Calculated properties

Calculations on MgY3O (space group Pm-3m) (on the lattice of MgLa3O) with DFT (LDA) yield a theoretical electronic band gap of 0.00 eV.
Calculations on ZrNb2 (space group Fmmm) with AM05 yield a theoretical electronic band gap of 0.00 eV.
Calculations on K2NaLiZn2Se4 (space group C222) with GW (G₀W₀@PBEsol) yield a theoretical electronic band gap of 2.66 eV.
With r2SCAN+D3(BJ), we obtain for CaMgSn2O6 (space group R3) a theoretical electronic band gap of 3.53 eV.